{"compound": "Cl at the Σ27 (115)[1-10] symmetric tilt grain boundary in fcc Cu", "system": "1.0 solute atoms per nm²", "method": "r²SCAN", "remark": "this method missed its lab check; may depend on the cell's size", "ΔE_seg of the lowest-energy segregation site vs. the most stable bulk Cu site (negative = favourable) [eV]": -0.53}